DFT results

Within r2SCAN+rVV10, against HSE06's band edges, aluminum replacing silicon in Zn2SnSiN4 (Pc) is found to have an Al acceptor binding energy measured from the VBM of 0.45 eV and a distance of the deepest charge transition level from the closer band edge of 0.45 eV.